According to r²SCAN+rVV10, P4S3 in Pnma has a calculated band gap of 2.55 eV. At the HSE06 level, CoHgCl$_{4}$ in P$\bar{4}$2c, tetragonal shows a calculated band gap of 3.32 eV. At the HSE06 level, Rb2PdF5 in P4/mmm shows a calculated band gap of 2.97 eV. At the HSE06 level, C10H18I2O4Sn in C2/c shows a calculated band gap of 4.73 eV. At the HSE06 level, GeSb4Se4 in P-3m1 shows a calculated band gap of 0.00 eV. According to r²SCAN+rVV10, Cs2PbSn2Se4 in C2/m has a calculated band gap of 0.95 eV. At the HSE06 level, VCu$_{3}$TeS$_{3}$ in R3m, rhombohedral shows a calculated band gap of 1.64 eV. According to HSE06, BaCuIrO6 in C2 has a calculated band gap of 1.72 eV. At the HSE06 level, NiP$_{4}$O$_{11}$ (nickel ultraphosphate) in P2$_{1}$/c, monoclinic shows a calculated band gap of 6.16 eV. According to HSE06, CuN4H12I4 in C2/m has a calculated band gap of 2.47 eV. At the HSE06 level, Tc$_{2}$CaBa$_{2}$N$_{6}$ in C2/m, monoclinic shows a calculated band gap of 2.69 eV. According to HSE06, La$_{2}$Ca$_{3}$SrSb$_{2}$O$_{12}$ in P1, triclinic has a calculated band gap of 5.72 eV. At the HSE06 level, IrSrN in P4$_{2}$/mmc, tetragonal shows a calculated band gap of 0.00 eV. According to HSE06, AcCa$_{2}$TlTe$_{4}$ in P2/m, monoclinic has a calculated band gap of 1.09 eV. At the HSE06 level, CuAgTl$_{2}$Se$_{4}$ in I$\bar{4}$, tetragonal shows a calculated band gap of 0.00 eV. According to HSE06, C$_{4}$H$_{14}$MnN$_{8}$O$_{6}$ in P$\bar{1}$, triclinic has a calculated band gap of 2.14 eV.